Computed values

Cs4FO (C2/m) / r2SCAN+rVV10 / Cs–O nearest-neighbor distance 2.79 Å / Cs–F nearest-neighbor distance 2.95 Å